formula	space group	system	method	defect acceptor ionization energy EA − EV from DD-RSH-CAM [eV]	deepest defect level from the nearest band edge (DD-RSH-CAM) [eV]	EC − ED of interstitial hydrogen (DD-RSH-CAM) [eV]	H⁺ interstitial formation energy for EF at the top of the valence band (DD-RSH-CAM, chemical potential set by H2 gas) [eV]
ZnCa5O6	No. 12	hydrogen in an interstitial position (H_i)	the study of a defect in DD-RSH-CAM (with r2SCAN's lattice and size correction)	4.88	1.71	1.71	-2.97
ordered MgTe0.75Se0.25	No. 115	hydrogen in an interstitial position (H_i)	the study of a defect in DD-RSH-CAM (with r2SCAN+rVV10's lattice and size correction)	1.86	1.86	1.89	0.01